According to r2SCAN on r2SCAN+rVV10 geometries, intact adsorbed SiH(NMe2)3 on amorphous InGaZnO4 with 6.9 OH per nm² (coverage 0.86 per nm²) (remark: one small patch, and a learned potential made the glass; the surface is metastable, as it has a lower form; at best metastable, as a reacted form is lower) has a change in the vacuum energy level from the adsorbate-free to the adsorbate-covered surface of -0.43 eV.

At the r2SCAN on r2SCAN+rVV10 geometries level, reacted acetylacetone (enol) (split into C5H7O2 (on Si) and H (on O)) on dehydrated a-SiO2 (strained, exposed Si sites, 1.4 free OH nm⁻²) (surface coverage 0.69 nm⁻²) (remark: one small patch, and a learned potential made the glass; the surface is metastable, as it has a lower form; other products may be lower) shows a change in the vacuum energy level from the adsorbate-free to the adsorbate-covered surface of -0.96 eV.

At the r2SCAN on r2SCAN+rVV10 geometries level, the adsorbed product of the step MoF6 → MoF5* + F* on bare monoclinic-phase HfO2 (-111) substrate (surface coverage 0.76 nm⁻²) (remark: the product may have lower forms) shows a change in the vacuum energy level from the adsorbate-free to the adsorbate-covered surface of 0.76 eV.

At the r2SCAN on r2SCAN+rVV10 geometries level, reacted XeF2 (split into Xe (with no bond to the surface), F (on Si) and HF (with H from the slab, with no bond to the surface)) on Si(111):H with a single H on every topmost Si atom (surface coverage 0.87 nm⁻²) (remark: other products may be lower) shows a change in the vacuum energy level from the adsorbate-free to the adsorbate-covered surface of 0.49 eV.

According to r2SCAN on r2SCAN+rVV10 geometries, intact adsorbed SiMe3Cl on bare α-Al2O3(0001) (coverage 0.73 per nm²) (remark: at best metastable, as a reacted form is lower) has a change in the vacuum energy level from the adsorbate-free to the adsorbate-covered surface of -0.72 eV.

According to r2SCAN on r2SCAN+rVV10 geometries, the adsorbed product of the step N-H* + Hf(OtBu)4 → N-Hf(OtBu)3* + tBuOH on (0001) face of beta-Si3N4 bearing 6.0 NH2 and 6.0 NH species per square nanometre (surface coverage 0.67 nm⁻²) (remark: the product may have lower forms) has a change in the vacuum energy level from the adsorbate-free to the adsorbate-covered surface of 0.22 eV.

According to r2SCAN on r2SCAN+rVV10 geometries, reacted SiCl4 (split into Cl3Si (on F) and Cl (on Al)) on AlN(0001), with three F for every four top Al atoms (coverage 1.00 per nm²) (remark: the slab has an unscreened polarization field; other products may be lower) has a change in the vacuum energy level from the adsorbate-free to the adsorbate-covered surface of -0.40 eV.